Calculated properties

At the rev-vdW-DF2 level, BCl3 on W(110) shows a nearest-neighbour Cl_ads–W_surf distance of 2.55 angstrom, a nearest-neighbour B_ads–W_surf distance of 2.38 angstrom and a d_Cl–B of the adsorbed species of 1.89 angstrom. At the rev-vdW-DF2 level, atomic Cl adsorbed on bare WC(0001), ending in W (coverage 1.14 per nm²) shows a shortest interfacial Cl-W bond, adsorbate Cl to substrate W of 2.50 angstrom.